DFT results

According to r2SCAN, In1 Rh5 V4 (P4/mmm) has a mean atomic volume of 14.2 Å^3/atom.
At the r2SCAN+rVV10 level, C20H16ClNO (P-1) shows a mean atomic volume of 9.3 Å^3/atom.
At the r2SCAN level, As4 Au1 Pd3 Sr2 (P-4m2) shows a mean atomic volume of 20.4 Å^3/atom.
At the r2SCAN level, Mo6 Nb1 Ta1 (P4/mmm) shows a mean atomic volume of 16.1 Å^3/atom.
At the r2SCAN level, Na2ZnSiS4 (I-4) shows a mean atomic volume of 22.0 Å^3/atom.
At the r2SCAN level, Cu1 Rh1 Ta1 (Imm2) shows a mean atomic volume of 14.3 Å^3/atom.
According to r2SCAN, B3 Co10 Fe1 (Fm-3m) has a mean atomic volume of 9.9 Å^3/atom.
At the r2SCAN level, RhPd3 (I4/mmm) shows a mean atomic volume of 14.8 Å^3/atom.
At the r2SCAN level, Hf2 Ni1 Ru1 (P4/mmm) shows a mean atomic volume of 16.4 Å^3/atom.
According to r2SCAN, In1 O8 Re2 Tl1 (P-3m1) has a mean atomic volume of 22.6 Å^3/atom.
According to r2SCAN+rVV10, Rb2MgSnCl6 (Fm-3m) has a mean atomic volume of 28.8 Å^3/atom.
At the r2SCAN+rVV10 level, Cl12 Cs1 Li3 Pb4 (Im-3) shows a mean atomic volume of 28.4 Å^3/atom.